According to HSE, Si on Hf's site next to W on Hf's site in HfZrO4 (Pc) (polar orthorhombic phase, Hf and Zr in alternate (001) planes, charge -1, spin 3/2, about C1 symmetry, nucleus: O with 1 Si at 1.67 Å and 2 Zr at 2.16 to 2.32 Å, 3.15 Å from the atom with the most spin) has a net p spin on the atom (in its PAW sphere) of 0.010 electrons.
At the HSE level, In on the Hf site in HfO2 (hafnium oxide) (Pca21, orthorhombic) (charge 0, spin 1/2, about C1 symmetry, nucleus: O with 3 Hf at 2.05 to 2.15 Å, 4.92 Å from the atom with the most spin) (remark: a lower, rearranged state exists; the electron may be partly the host's own) shows a net p spin on the atom (in its PAW sphere) of 0.020 electrons.
At the HSE level, Zr on the Al site next to interstitial H in alpha-Al2O3 (charge +1, spin 1/2, about C1 symmetry, nucleus: O with 4 Al at 1.88 to 2.00 Å and 1 H at 2.12 Å, 2.12 Å from the atom with the most spin) (remark: this charge is never the stable one) shows a net p spin on the atom (in its PAW sphere) of 0.027 electrons.
According to HSE, Al on the Ga site next to Zn on the Ga site in β-Ga2O3 (charge +1, spin 1, on the Ga site with 4 O at a mean 1.84 Å and the Ga site with 6 O at a mean 2.00 Å, about C1 symmetry, nucleus: O with 3 Ga at 1.86 to 2.01 Å, 2.41 Å from the atom with the most spin) has a net p spin on the atom (in its PAW sphere) of 0.187 electrons.
According to HSE, Li on the Al site next to S on the N site in wurtzite AlN (charge 0, spin 1/2, about Cs symmetry, nucleus: N with 4 Al at 1.89 to 1.90 Å, 2.87 Å from the atom with the most spin, mean of 2 alike) has a net p spin on the atom (in its PAW sphere) of 0.036 electrons.
At the HSE level, P on the Si site next to interstitial H in zircon-type HfSiO4 (charge -1, spin 1/2, about C1 symmetry, nucleus: O with 1 P at 1.78 Å and 2 Hf at 2.09 to 2.23 Å, 1.78 Å from the atom with the most spin) (remark: this charge is never the stable one) shows a net p spin on the atom (in its PAW sphere) of 0.056 electrons.
According to HSE, Be on the B site next to a vacant B site in hexagonal BN (at the measured lattice, charge -1, spin 1/2, about C1 symmetry, nucleus: N with 3 B at 1.43 to 1.45 Å, 2.36 Å from the atom with the most spin) has a net p spin on the atom (in its PAW sphere) of 0.032 electrons.
According to HSE, Ge on Zr's site next to interstitial O in monoclinic ZrO2 (P21/c) (charge +1, spin 1/2, about C1 symmetry, nucleus: O with 1 O at 1.32 Å, 1 Ge at 1.97 Å and 2 Zr at 2.56 to 2.83 Å, part of the defect, 1.32 Å from the atom with the most spin) has a net p spin on the atom (in its PAW sphere) of 0.385 electrons.